First-principles data

Formula & Space group & System & Theory & Remark & Result \\
\hline
NbPtCu & P-6m2 & (11-20) surface, 8.6 Å film & HSE06 hybrid DFT & doubtful: it includes the strain energy of another functional's geometry & surface energy σ 2.4 J/m2 \\
double perovskite La$_2$NiTiO$_6$ & - & - & GGA-PBEsol & - & ΔE$_f$ -2.9 eV per atom \\
FeCo$_5$ & Cmmm, no. 65 & (010) face, 5.3 Å thin film & SevenNet-0 (machine-learned potential) & - & surface energy σ 2.3 J/m2 \\
B2 ScZn & Pm-3m & (110) surface, 9.3 Å film & r2SCAN meta-GGA & - & surface energy σ 1.5 J/m2 \\
Fe$_2$SnBiO$_6$ & R3, no. 146 & Ir-on-Fe substitution (3-fold site), sublattice concentration 1/8 & HSE06 hybrid DFT & not the ground state & total spin magnetic moment of the cell 31 μ_B; maximum local spin moment 4.082 μ_B \\
Ti$_2$NiAl$_3$ & P6$_3$/mmc, no. 194 & (10$\bar{1}$0) face, 8.8 Å thin film & r2SCAN meta-GGA & - & magnetic moment 0.4 μB/atom \\
Sc$_2$Ir$_3$Rh$_3$B$_4$ & P2/m, no. 10 & Pd-on-Rh substitution (site 1 of 3), sublattice concentration 1/6 & SOGGA11 & - & electronic density of states near the Fermi level (within about 0.4 eV) 0.372 states/eV per atom \\
Ca2Pd2Bi & P4/mbm & - & PET-MAD-S 1.6 (machine-learned potential) & doubtful: it relaxed to a cell whose proportions differ from the given one's by over 8% & ΔE$_f$ -0.8 eV per atom \\
K$_2$VCl$_3$F & Immm, no. 71 & (010) face, 12.2 Å thin film & GGA-PBEsol & not the ground state & magnetic moment 0.4 μB/atom \\
SrCaHgAs$_2$ & Cmc2$_1$, no. 36 & - & HSE12s & - & computed E$_{gap}$ 0.8 eV \\
MgLa2Y & C2/m & neutral Mg-on-Y antisite, 32-atom cell, from the pure elements & DFT-LDA & doubtful: it includes the strain energy of another functional's geometry & formation enthalpy 0.2 eV \\
tetragonal cesium manganese hydride Cs3MnH5 & I4/mcm & substitutional potassium impurity at the cesium site (8-fold site), 1/12 substitution & r2SCAN meta-GGA & - & total spin magnetic moment of the cell 20 μ_B; maximum local spin moment 3.698 μ_B \\
In$_3$Al$_3$N$_2$As$_4$ & P3m1, no. 156 & neutral Al vacancy defect (site 1 of 3), 36-site supercell, all Δμ = 0 relative to the elemental phases & HSE06 hybrid DFT & doubtful: it includes the strain energy of another functional's geometry & formation enthalpy 4.2 eV \\
MnFe$_3$Co$_2$ & Cmmm, no. 65 & - & GGA-PBEsol & - & cell volume per atom 11 Å3/atom \\
Pt$_3$SeS$_5$ & Cm, no. 8 & freestanding sheet, 2 layers thick & rVV10 & - & cleaving energy 0.5 J/m2 \\
Sc$_4$Au$_3$In & R$\bar{3}$m, no. 166 & (11$\bar{2}$0) face, 12.0 Å thin film & r2SCAN meta-GGA & - & electronic density of states near the Fermi level (within about 0.2 eV) 0.752 states/eV per atom \\
Ca$_2$In$_2$S$_5$ & P$\bar{3}$m1, no. 164 & - & DFT-LDA & doubtful: it includes the strain energy of another functional's geometry & ΔE$_f$ -1.4 eV per atom \\
NbVIr6 & P-6m2 & - & AM05 & - & ΔE$_f$ -0.5 eV per atom \\
FeCo$_3$Ni$_8$ & P$\bar{3}$1m, no. 162 & - & HSE06 hybrid DFT & doubtful: the cell isn't fully relaxed & ΔE$_f$ -0.1 eV per atom \\
RbKMg$_6$Cd$_2$P$_6$ & Fmm2, no. 42 & - & GGA-PBEsol & - & cell volume per atom 24 Å3/atom \\
RbNbS$_3$ & Cmc2$_1$, no. 36 & (110) face, 12.2 Å thin film & GGA-PBEsol & - & ionization potential (IP) 4.6 eV \\
copper(I) nitrate & R$\bar{3}$c, no. 167 & Ag-on-Cu substitution, sublattice concentration 1/8 & GGA-PBEsol & - & ΔE$_{sub}$ 0.3 eV \\
BaGe$_6$ & P2$_1$/m, no. 11 & Sr-on-Ba substitution, sublattice concentration 1/4 & r2SCAN meta-GGA & - & electronic density of states near the Fermi level (within about 0.4 eV) 0.286 states/eV per atom \\
Ga$_3$AlP$_4$ & P3m1, no. 156 & Pb-on-Al substitution (site 1 of 2), sublattice concentration 1/6 & r2SCAN meta-GGA & doubtful & total spin magnetic moment of the cell 0.125 μ_B; maximum local spin moment 0.015 μ_B \\